First-principles data

## 2H-MoTe2 (P63/mmc) substitutionally doped with oxygen to 5.4×10²⁰ cm⁻³ (2.08% of the tellurium sites), bulk layered structure, periodically repeated neutral impurities, r2SCAN+rVV10 lattice of the pure host, spin-orbit coupling not included
TASK on r²SCAN+rVV10 geometries results
remark: the same calculation in HSE06 missed its lab check; other states lie between the host-like edges
calculated change in the band gap on doping (between the host-like band edges): -0.019 eV

## substitutionally Si-doped MgZnO2 (Pmc21, 6.25% of Zn sites, 1.3×10²¹ cm⁻³), ordered alloy supercell, periodic charge-neutral doping, pristine r2SCAN lattice constants, SOC not included
LAK on r²SCAN geometries results
remark: the same calculation in HSE06 missed its lab check
calculated change in the band gap on doping (between the host-like band edges): -0.107 eV

## InN (P63mc) with Te on 1.39% of the N sites (4.5×10²⁰ cm⁻³), periodic array of neutral dopants, at the undoped r2SCAN lattice, no spin-orbit coupling
LAK on r²SCAN geometries results
remark: the same calculation in HSE06 missed its lab check
calculated change in the band gap on doping (between the host-like band edges): 0.007 eV

## Ge (Fd-3m) with Zn on 3.12% of the Ge sites (1.4×10²¹ cm⁻³), periodic array of neutral dopants, at the undoped r2SCAN lattice, no spin-orbit coupling, conduction band edge taken at L
LAK on r²SCAN geometries results
remark: the same calculation in HSE06 missed its lab check
calculated change in the band gap on doping (between the host-like band edges): -0.183 eV

## GaN (P63mc) with B on 6.25% of the Ga sites (2.7×10²¹ cm⁻³), periodic array of neutral dopants, at the undoped r2SCAN lattice, no spin-orbit coupling
LAK on r²SCAN geometries results
remark: the same calculation in HSE06 missed its lab check
calculated change in the band gap on doping (between the host-like band edges): -0.176 eV

## α-phase Ga2O3 (space group R-3c) with 6.25% of the Ga atoms replaced by Nb (2.6×10²¹ cm⁻³), neutral dopants on a regular lattice, r2SCAN cell of the dopant-free crystal, SOC off
TASK on r²SCAN geometries results
remark: the same calculation in HSE06 missed its lab check; other states lie between the host-like edges
calculated change in the band gap on doping (between the host-like band edges): 0.292 eV

## AlN:Si (P6_3mc, N_Si = 6.7×10²⁰ cm⁻³, substitutional on 1.39% of the Al sublattice), supercell with periodic neutral dopants, lattice constants from r2SCAN for the undoped host, m site, no spin-orbit
r²SCAN results
remark: not checked against measurements; another form is close in energy, and other methods may prefer it; other states lie between the host-like edges
calculated change in the band gap on doping (between the host-like band edges): 0.013 eV

## F-43m InSb host with germanium incorporated at 3.12% of the indium lattice positions (4.5×10²⁰ cm⁻³), ordered doping with neutral centers, lattice parameters constrained to undoped r2SCAN+rVV10 values, excluding spin-orbit coupling
HSE06 on r²SCAN geometries results
remark: this method missed its lab check
calculated change in the band gap on doping (between the host-like band edges): -0.220 eV

## Se-doped BAs (F-43m, 3.12% of As sites substituted, 1.1×10²¹ cm⁻³), neutral dopants on a regular lattice, r2SCAN cell of the dopant-free crystal, SOC off
HSE06 on r²SCAN geometries results
remark: this method missed its lab check
calculated change in the band gap on doping (between the host-like band edges): -0.037 eV

## InAlP2 (P-4m2) with C on 6.25% of the In sites (6.8×10²⁰ cm⁻³), ordered alloy, periodic array of neutral dopants, at the undoped r2SCAN lattice, site symmetry m, no spin-orbit coupling
r²SCAN results
remark: not checked against measurements; another form is close in energy, and other methods may prefer it; other states lie between the host-like edges
calculated change in the band gap on doping (between the host-like band edges): 0.053 eV

## F-43m InSb host with mercury incorporated at 3.12% of the indium lattice positions (4.5×10²⁰ cm⁻³), ordered doping with neutral centers, lattice parameters constrained to undoped r2SCAN+rVV10 values, excluding spin-orbit coupling
TASK on r²SCAN geometries results
remark: the same calculation in HSE06 missed its lab check
calculated change in the band gap on doping (between the host-like band edges): -0.065 eV

## AlN (P63mc) at a doping level of 1.3×10²¹ cm⁻³ (2.78% substitution of N by Bi), neutral dopants on a regular lattice, r2SCAN cell of the dopant-free crystal, SOC off
HSE06 on r²SCAN geometries results
remark: this method missed its lab check; other states lie between the host-like edges
calculated change in the band gap on doping (between the host-like band edges): 0.044 eV

## F-43m BAs host with carbon incorporated at 1.56% of the boron lattice positions (5.7×10²⁰ cm⁻³), neutral dopants on a regular lattice, r2SCAN cell of the dopant-free crystal, SOC off
LAK on r²SCAN geometries results
remark: the same calculation in HSE06 missed its lab check; its carriers are neither clearly free nor bound
calculated change in the band gap on doping (between the host-like band edges): -0.051 eV

## InP (F-43m) with Al on 3.12% of the In sites (6.1×10²⁰ cm⁻³), periodic array of neutral dopants, at the undoped r2SCAN+rVV10 lattice, no spin-orbit coupling
HSE06 on r²SCAN geometries results
remark: this method missed its lab check
calculated change in the band gap on doping (between the host-like band edges): 0.029 eV

## Zr_Ge-doped rutile-type GeO2 (P42/mnm) at 2.08% Ge-site occupancy (7.5×10^20 cm^-3), neutral dopants on a regular lattice, r2SCAN cell of the dopant-free crystal, SOC off
LAK on r²SCAN geometries results
remark: the same calculation in HSE06 missed its lab check
calculated change in the band gap on doping (between the host-like band edges): 0.118 eV

## nitrogen-doped Si3Ge (P-4m2) containing 2.5×10²⁰ cm⁻³ of substitutional N_Si (0.694% of that sublattice), ordered alloy, periodic neutral dopants, site beside 4 Si, r2SCAN lattice of the undoped material, site symmetry m, SOC not included
r²SCAN results
remark: not checked against measurements
calculated change in the band gap on doping (between the host-like band edges): 0.016 eV

## F-43m CdTe host with chlorine incorporated at 1.56% of the tellurium lattice positions (2.3×10²⁰ cm⁻³), ordered doping with neutral centers, lattice parameters constrained to undoped r2SCAN+rVV10 values, excluding spin-orbit coupling
r²SCAN results
remark: the same calculation in HSE06 missed its lab check
calculated change in the band gap on doping (between the host-like band edges): -0.057 eV

## InP (F-43m) with Hg on 3.12% of the In sites (6.1×10²⁰ cm⁻³), periodic array of neutral dopants, at the undoped r2SCAN+rVV10 lattice, no spin-orbit coupling
r²SCAN results
remark: the same calculation in HSE06 missed its lab check
calculated change in the band gap on doping (between the host-like band edges): -0.081 eV